Calculations on Sb4 Sr3 Zn2 [C2/m] with r2SCAN+rVV10 yield a Zn 3d PDOS per atom integrated over occupied states of 10, a mean energy of the filled zinc 3d states measured from the Fermi level of -7.44 eV, a Sb 5s PDOS per atom integrated over occupied states of 1.8, a mean energy of the filled antimony 5s states measured from the Fermi level of -9.25 eV, a Sb 5p PDOS per atom integrated over occupied states of 4.5 and a mean energy of the filled antimony 5p states measured from the Fermi level of -2.29 eV. With r2SCAN+U, we obtain for Cr1 Cs2 N5 O15 [P3₂21] a Cs 5p PDOS per atom integrated over occupied states of 6.0, an occupied Cs 5p band centre relative to the VBM of -5.47 eV, a Cr 3d PDOS per atom integrated over occupied states of 4.1, an occupied Cr 3d band centre relative to the VBM of -1.80 eV, a N 2p PDOS per atom integrated over occupied states of 1.8 and an occupied N 2p band centre relative to the VBM of -7.72 eV.